We ran SevenNet-0 (machine-learned potential) on hexagonal SrPdO3 in P63/mmc and found that its single-crystal elastic constant C11 is 133.9 GPa, its single-crystal elastic constant C12 is 61.01 GPa, its single-crystal elastic constant C13 is 44.01 GPa, its single-crystal elastic constant C33 is 117.9 GPa and its single-crystal elastic constant C44 is -21.16 GPa.

We ran DFT-LDA on cubic Sc2Pt6B in Fm-3m and found that its single-crystal elastic constant C11 is 283.1 GPa, its single-crystal elastic constant C12 is 213.2 GPa and its single-crystal elastic constant C44 is -86.64 GPa.

We ran GGA-PBEsol on tetragonal NaPbSeF in P4/nmm (remark: doubtful: the cell is unstable against strain in DFT) and found that its single-crystal elastic constant C11 is 78.03 GPa, its single-crystal elastic constant C12 is 34.66 GPa, its single-crystal elastic constant C13 is 34.28 GPa, its single-crystal elastic constant C33 is 61.69 GPa, its single-crystal elastic constant C44 is -15.33 GPa and its Hill shear modulus is 11.57 GPa.

We ran MACE-MPA-0 (machine-learned potential) on cubic Cs2LiOsC6N6 in Fm-3m and found that its single-crystal elastic constant C11 is 69.98 GPa, its single-crystal elastic constant C12 is 29.68 GPa and its single-crystal elastic constant C44 is -1.24 GPa.